Formula; Space group; Functional; Computed energy separation between the highest filled and lowest empty states [eV]
chalcopyrite CuGaSe2; I-42d; GGA-PBEsol; 0.126